Relaxed structures from a DFT study of S on Ge's site next to a vacancy of Ge in Ge (Fd-3m)

They can include metastable forms and reference structures, such as a clean host or a free molecule. Learned potentials proposed many of the starting structures, and made any amorphous part.

A periodic cell (Ge254S, charge -1, net moment 1 μB), relaxed in r2SCAN:
255
Lattice="-11.352 11.352 11.352 11.352 -11.352 11.352 11.352 11.352 -11.352" pbc="T T T"
Ge 8.509 8.517 -8.509
Ge 11.342 11.356 -8.509
Ge 8.489 14.174 -8.489
Ge 12.769 7.102 -7.085
Ge 9.921 9.942 -7.088
Ge 7.029 12.834 -7.03
Ge 8.515 5.673 -5.674
Ge 14.191 5.676 -5.674
Ge 5.694 8.511 -5.694
Ge 11.342 8.519 -5.674
Ge 8.478 11.355 -5.695
Ge 5.436 13.917 -5.437
Ge 7.032 15.522 -4.365
Ge 7.095 4.258 -4.252
Ge 12.771 4.258 -4.253
Ge 4.26 7.11 -4.26
Ge 9.919 7.105 -4.253
Ge 12.763 9.934 -4.252
Ge 7.037 9.976 -4.251
Ge 9.902 12.767 -4.265
Ge 5.399 11.49 -3.151
Ge 8.483 8.538 -2.856
Ge 8.465 14.196 -2.866
Ge 5.68 16.982 -2.906
Ge 2.839 2.839 -2.84
Ge 8.517 2.838 -2.835
Ge 14.191 2.839 -2.832
Ge 19.861 2.835 -2.834
Ge 5.672 5.682 -2.842
Ge 11.346 5.681 -2.838
Ge 2.826 8.512 -2.826
Ge 14.186 8.514 -2.837
Ge 11.335 11.358 -2.846
S 2.761 14.267 -2.761
Ge 6.979 12.711 -1.578
Ge 4.311 9.964 -1.511
Ge 1.419 1.423 -1.419
Ge 7.108 1.418 -1.407
Ge 12.774 1.414 -1.41
Ge 18.44 1.422 -1.41
Ge 4.264 4.258 -1.417
Ge 9.938 4.255 -1.412
Ge 15.614 4.258 -1.41
Ge 1.423 7.081 -1.423
Ge 7.093 7.104 -1.424
Ge 12.769 7.093 -1.414
Ge 9.912 9.937 -1.43
Ge 1.395 12.807 -1.395
Ge 4.218 15.645 -1.403
Ge 1.409 18.485 -1.409
Ge 8.451 11.37 -0.067
Ge 5.659 14.137 -0.062
Ge 2.839 0.004 0
Ge 8.535 0.001 0.019
Ge 14.198 0.006 0.017
Ge 19.861 0.004 0.01
Ge -0.005 2.834 0.005
Ge 5.685 2.839 0.008
Ge 11.362 2.838 0.012
Ge 17.024 2.837 0.018
Ge 2.837 5.668 0.004
Ge 8.514 5.679 -0.002
Ge 14.19 5.674 0.01
Ge 0.007 8.508 -0.008
Ge 5.661 8.527 -0.023
Ge 11.341 8.518 -0.006
Ge 2.89 11.35 -0.049
Ge -0.019 14.229 0.019
Ge 2.799 17.056 0.017
Ge -0.013 19.887 0.012
Ge 1.416 -1.405 1.426
Ge 7.102 -1.422 1.42
Ge 12.781 -1.415 1.439
Ge 18.439 -1.41 1.43
Ge -1.431 1.429 1.43
Ge 4.259 1.422 1.422
Ge 15.617 1.415 1.45
Ge 12.792 4.239 1.44
Ge 1.417 4.254 1.422
Ge 7.112 4.257 1.43
Ge -1.417 7.098 1.417
Ge 4.261 7.098 1.407
Ge 9.936 7.092 1.422
Ge 7.09 9.934 1.394
Ge 12.765 9.922 1.424
Ge 1.423 9.956 1.384
Ge -1.42 12.766 1.42
Ge 4.256 12.769 1.414
Ge 9.898 12.764 1.379
Ge 1.412 15.621 1.444
Ge 7.065 15.601 1.375
Ge -1.426 18.455 1.425
Ge 9.972 1.412 1.453
Ge 2.832 -2.834 2.84
Ge 8.525 -2.834 2.841
Ge 5.679 -0.001 2.837
Ge 2.834 2.835 2.843
Ge -0.005 5.673 2.84
Ge 5.677 5.677 2.836
Ge 11.364 5.669 2.839
Ge -2.837 8.515 2.837
Ge 2.841 8.526 2.818
Ge 8.511 8.518 2.827
Ge 14.191 8.497 2.848
Ge 5.68 11.347 2.829
Ge 0.009 11.352 2.832
Ge 11.332 11.353 2.817
Ge -2.838 14.193 2.837
Ge 2.842 14.188 2.838
Ge 8.495 14.187 2.811
Ge 5.676 17.022 2.828
Ge 14.208 -2.814 2.869
Ge 11.419 0.018 2.901
Ge 17.047 0.003 2.873
Ge 8.541 2.835 2.856
Ge 14.217 2.844 2.886
Ge 17.016 5.665 2.857
Ge -0.01 17.039 2.853
Ge 1.417 7.105 4.243
Ge 7.093 12.77 4.25
Ge 12.775 -4.248 4.259
Ge 4.258 -1.417 4.259
Ge 9.958 -1.418 4.261
Ge 15.603 -1.376 4.314
Ge 1.409 1.422 4.263
Ge 7.102 1.418 4.258
Ge 9.977 4.249 4.286
Ge 15.716 4.171 4.319
Ge -1.434 4.26 4.256
Ge 4.256 4.258 4.255
Ge -4.251 7.089 4.25
Ge 7.101 7.093 4.252
Ge 12.78 7.063 4.283
Ge -1.414 9.933 4.251
Ge 4.26 9.932 4.251
Ge 9.932 9.93 4.25
Ge -4.256 12.769 4.256
Ge 1.423 12.769 4.258
Ge -1.419 15.605 4.265
Ge 4.259 15.61 4.258
Ge -4.255 18.435 4.255
Ge 12.929 1.359 4.372
Ge 8.516 -5.675 5.675
Ge 14.193 -5.67 5.68
Ge 5.677 -2.841 5.673
Ge 11.374 -2.825 5.691
Ge 2.831 -0.001 5.677
Ge 8.522 -0.005 5.671
Ge -0.018 2.837 5.679
Ge 5.675 2.837 5.673
Ge 11.413 2.785 5.692
Ge 14.257 5.63 5.671
Ge -2.858 5.664 5.687
Ge 2.833 5.68 5.67
Ge 8.523 5.67 5.675
Ge -5.669 8.513 5.668
Ge 0.001 8.515 5.676
Ge 5.678 8.511 5.674
Ge 11.359 8.512 5.672
Ge -2.833 11.352 5.675
Ge 2.844 11.35 5.677
Ge 8.514 11.351 5.673
Ge -5.674 14.192 5.674
Ge 0.005 14.186 5.679
Ge 5.678 14.189 5.676
Ge 14.502 0.138 5.951
Ge 12.862 -1.388 7.041
Ge 7.096 -7.093 7.095
Ge 4.258 -4.256 7.098
Ge 9.945 -4.254 7.09
Ge 7.101 -1.419 7.091
Ge 4.253 1.42 7.093
Ge 9.938 1.417 7.096
Ge 1.409 4.258 7.089
Ge 7.094 4.258 7.092
Ge 12.755 4.293 7.134
Ge -7.093 7.101 7.093
Ge -1.425 7.089 7.085
Ge 4.253 7.096 7.093
Ge 9.93 7.103 7.089
Ge -4.255 9.931 7.094
Ge 1.42 9.933 7.094
Ge 7.093 9.935 7.094
Ge -7.093 12.773 7.093
Ge -1.417 12.769 7.099
Ge 4.258 12.772 7.098
Ge 5.682 -5.672 8.518
Ge 11.348 -5.684 8.515
Ge 8.534 -2.826 8.511
Ge 5.675 -0.002 8.508
Ge 11.401 -0.002 8.461
Ge 2.831 2.839 8.512
Ge 8.513 2.836 8.509
Ge -0.01 5.674 8.513
Ge 5.673 5.676 8.513
Ge -8.51 8.523 8.509
Ge -2.848 8.497 8.512
Ge 2.837 8.514 8.517
Ge 8.512 8.518 8.519
Ge -0.001 11.347 8.519
Ge -5.668 11.354 8.516
Ge 5.675 11.351 8.521
Ge 11.334 5.704 8.553
Ge 9.93 -7.098 9.934
Ge 7.108 -4.247 9.934
Ge 4.257 -1.419 9.931
Ge 9.968 -1.396 9.928
Ge 1.41 1.414 9.93
Ge 7.094 1.417 9.928
Ge -1.44 4.239 9.912
Ge 4.252 4.258 9.933
Ge 9.907 4.269 9.94
Ge -4.284 7.063 9.923
Ge 1.414 7.093 9.935
Ge 7.084 7.101 9.935
Ge -7.092 9.939 9.934
Ge -1.424 9.922 9.938
Ge 4.252 9.934 9.941
Ge 9.925 9.947 9.935
Ge 8.52 0 11.343
Ge -0.012 2.838 11.342
Ge 5.673 2.834 11.347
Ge -2.84 5.669 11.339
Ge -5.672 8.512 11.345
Ge 8.512 -5.679 11.356
Ge 5.676 -2.837 11.351
Ge 2.833 -0.005 11.352
Ge 2.837 5.681 11.357
Ge 8.499 5.687 11.361
Ge 0.005 8.518 11.362
Ge 5.673 8.519 11.361
Ge 7.096 -7.092 12.785
Ge 4.266 -4.263 12.776
Ge 7.1 -1.418 12.766
Ge 4.253 1.417 12.768
Ge 1.412 4.255 12.766
Ge 7.086 4.253 12.77
Ge -7.09 7.103 12.773
Ge -1.422 7.092 12.767
Ge 4.252 7.105 12.785
Ge 5.677 0 14.185
Ge 2.834 2.838 14.186
Ge 0.002 5.679 14.19
Ge 5.674 5.673 14.188
Ge 4.258 -1.421 15.607
Ge 1.407 1.418 15.595
Ge -1.431 4.257 15.592
Ge 4.252 4.258 15.609
Ge -4.252 7.093 15.603
Ge 2.836 0.002 17.019
Ge -0.008 2.839 17.018
Ge 1.418 -1.413 18.444
Ge -1.423 1.422 18.445
Ge 1.417 4.258 18.44
Ge -0.001 0.005 19.865
